Calculated properties

the gas-phase ligand exchange Hf(CH3O)4 + GeH4 → HfH(CH3O)3 + GeH3OCH3 by ωB97X-D3(BJ) => Hf-H distance (new bond in the first product) 1.87 Å, Hf-H Mayer bond order (new bond in the first product) 0.95, Hirshfeld charge on the Hf in the first product 0.79 e, Ge-O distance (new bond in the second product) 1.78 Å, Ge-O Mayer bond order (new bond in the second product) 0.99, Hirshfeld charge on the Ge in the second product 0.38 e
reaction SiCl* → Cl* + Si* on Si-terminated tetragonal WSi2(112) precovered with 12.1 O per nm², 1.24 nm² cell by RPBE//rev-vdW-DF2 (remark: the surface itself rearranges; the layer rearranges into a higher form than its reference, and a lower one may exist; the barrier may be far too high, as the path may not begin at the reactant's lowest pose; the saddle has no imaginary mode on a rigid slab; may include a further rebuilding of the surface; the products may have a lower form, or attract) => reverse activation barrier from the separately adsorbed products 0.73 eV
amorphous GaZnO_x (Ga/Zn = 1/2), O atom (bonded to 2 Ga and 1 Zn; 2.85 Å from the defect) at an O vacancy with one H 4.0 Å away (charge -1; as H on metal; the missing O was bonded to 1 Ga and 2 Zn; the metals nearest to the vacant site are Zn at 1.4 Å, Zn at 1.7 Å, Ga at 2.1 Å, Ga at 3.1 Å and Zn at 3.2 Å) by HSE06 on r²SCAN geometries (remark: such values missed their lab check; a learned potential made the glass; metals trap two of the electrons, and in HSE06 such forms are almost never as stable as charge +1) => quadrupole coupling C_Q of ¹⁷O 4.48 MHz
ordered Hf₀.₅Zr₀.₅O₂ in Pc, #7, titanium replacing hafnium, net spin 1 μB at charge +1 and 0 μB at charge 0 by HISS (remark: the same atoms are lower as another defect) => mass-weighted displacement ΔQ between the charge states (+1/0) 3.26 amu^½ Å, largest displacement of an atom between the charge states (+1/0) 0.22 Å
α-cristobalite SiO2(101) with 4.9 single silanols per nm², reaction Si-O-H* + SiCl4 → Si-O-SiCl3* + HCl (next cycle's ligand exchange; following O-H* + SiCl4 → O-SiCl3* + HCl and then O-SiCl3* + H2O → O-SiCl2(OH)* + HCl and then O-SiCl2(OH)* + H2O → O-SiCl(OH)2* + HCl and then O-SiCl(OH)2* + H2O → O-Si(OH)3* + HCl; the grafted Si is bonded to one O of the surface), 1.63 nm² cell by transition-state theory on HSE06-D3(BJ)//r²SCAN+rVV10 with a ωB97M-V cluster correction (remark: r2SCAN+rVV10 missed its lab check on barriers; a higher saddle may lie on the way) => log10 of the rate of crossing the barrier in s⁻¹ (from the gas at 1 Torr, per free site, 100 °C) -4.7, log10 of the rate of crossing the barrier in s⁻¹ (from the gas at 1 Torr, per free site, 200 °C) -3.6, log10 of the rate of crossing the barrier in s⁻¹ (from the gas at 1 Torr, per free site, 300 °C) -2.8, log10 of the rate of crossing the barrier in s⁻¹ (from the gas at 1 Torr, per free site, 400 °C) -2.2, log10 of the rate constant of crossing the barrier in s⁻¹ (from the adsorbed state, 100 °C) 0.1, log10 of the rate constant of crossing the barrier in s⁻¹ (from the adsorbed state, 200 °C) 2.5
MgZn3Se4 in P-43m, Pd on Mg's site, an ordered alloy by DD-RSH-CAM => zero phonon line (hole capture at charge -1) 1.74 eV, relaxation energy (hole capture at charge -1) 0.34 eV, mean phonon energy (hole capture at charge -1) 21 meV, lower bound on the Huang Rhys factor (hole capture at charge -1) 16.6, classical barrier to nonradiative capture (hole capture at charge -1) 1.40 eV, emission peak if radiative (hole capture at charge -1) 1.39 eV
heavily Zn-doped InAlP₂ (P-4m2) with 3.12% substitution on the Al sublattice (3.4×10²⁰ cm⁻³), ordered alloy, periodic array of neutral dopants, at the undoped r2SCAN lattice, no spin-orbit coupling by TASK on r²SCAN geometries (remark: not checked against measurements) => Fermi level below the valence band edge (undoped host with as many holes in rigid bands) 0.155 eV, density of states at the Fermi level (undoped host with as many holes in rigid bands) 4.1e+21 per eV per cm³
bixbyite In2O3 in Ia-3, N on O's site next to Ti on In's site, charge +1, spin 1/2, on the In site with 6 O at a mean 2.19 Å, about C1 symmetry, nucleus: Ti with 5 O at 1.90 to 2.19 Å and 1 N at 2.02 Å, part of the defect, 2.02 Å from the atom with the most spin by DD-PBE0 on HSE06 geometries (remark: transition-metal guests' couplings missed their lab check; this charge is never the stable one) => isotropic ⁴⁷Ti hyperfine coupling a 5.16 MHz, axial ⁴⁷Ti hyperfine coupling b (A∥ = a + 2b) 0.13 MHz
theta-alumina, magnesium replacing aluminum paired with silicon replacing aluminum, in its lowest form at each charge by HSE06 (remark: the supercell may bias an open shell's anisotropy; not checked against measurements) => slope of the formation energy with tensile biaxial strain in the (001) plane (charge +1, Fermi level at the valence band top) -103 meV/%, slope of the formation energy with tensile strain under uniaxial stress along [100] (charge +1, Fermi level at the valence band top) -34 meV/%
interstitial F atom in the vicinity of the a-Al₂O₃/a-InGaZn₄O₇ interface, 3.7 Å into the amorphous Al2O3 from interface 1, bonded to 1 Al at charge +1, bonded to 2 Al at charge -1 by HSE06 (remark: one site in one model; a metastable level; the glass itself may hold the carrier; this method missed its lab check) => transition level above valence band of amorphous InGaZn4O7 (0/-1) 0.57 eV, transition level below conduction band of amorphous InGaZn4O7 (0/-1) 1.90 eV, transition level above valence band of amorphous Al2O3 (0/-1) 0.64 eV, transition level below conduction band of amorphous Al2O3 (0/-1) 4.80 eV
2H-molybdenum disulfide in P6₃/mmc, #194, nitrogen replacing sulfur paired with rhenium replacing molybdenum, 2H polytype, at the measured lattice, charge 0, Cs symmetry, local vibrational mode: the highest of 4 by RPBE => harmonic wavenumber 569 cm-1
gaseous NbO2, name: niobium dioxide by binary-encounter-Bethe (BEB) theory on G0W0 levels//ωB97X-D3(BJ) (remark: not checked against measurements) => total electron-impact ionization cross section at 50 eV 7.88 Å², total electron-impact ionization cross section at 70 eV 8.44 Å², total electron-impact ionization cross section at 100 eV 8.39 Å², total electron-impact ionization cross section at 200 eV 6.96 Å², total electron-impact ionization cross section at 500 eV 4.25 Å², total electron-impact ionization cross section at 1000 eV 2.62 Å²